DFT results

Compound	Space group	Case	Method	Remark	Result
an extra Ru atom in amorphous sp²-bonded BN	-	mean over cells' lowest sites	PBEsol on r2SCAN geometries	not checked against measurements; the glass is a bond-switching model; inside a band	double donor level (2+/+) above E_v -0.18 eV
AlNi	Pm-3m	aluminum vacancy	RPBE + dilute-defect thermodynamics	not checked against measurements	effective defect formation energy in the stoichiometric compound at low temperature 1.55 eV
SiOCH model surface of methylated a-SiO2 (2.8 Si-CH3/nm², 1.4 OH/nm²)	-	reaction O-H* + SiMe3(NMe2) → O-SiMe3* + HNMe2 (SiMe3(NMe2) = (dimethylamino)trimethylsilane), 1.45 nm² supercell, gas pressure 10 Pa	transition-state theory on HSE06-D3(BJ)//r2SCAN+rVV10	r2SCAN+rVV10 missed its lab check on sticking probabilities; one patch of a glass that a learned potential made; the slab may have a lower form	log10(net TOF / s⁻¹) at 150 °C, without competing reactions -0.2; log10(net TOF / s⁻¹) at 250 °C, without competing reactions -0.6; log10(net TOF / s⁻¹) at 350 °C, without competing reactions -0.8; log10(net TOF / s⁻¹) at 450 °C, without competing reactions -1.0
TiN(100) (clean surface)	-	surface Ti atom (bonded to 5 N, and to O of the adsorbate; 0.1 Å below the adsorbate-free surface's top heavy atom) beside intact adsorbed EtCOOH, adsorbate coverage of 0.86 per nm²	PBEsol ΔSCF on r2SCAN+rVV10 geometries	its lab check passed, but had no case like this; its calibration, in a metal, may not carry over; at best metastable, as a reacted form is lower	binding energy of the Ti 2p3/2 photoemission line (zero at the Fermi level, calibrated using one measured line) 454.91 eV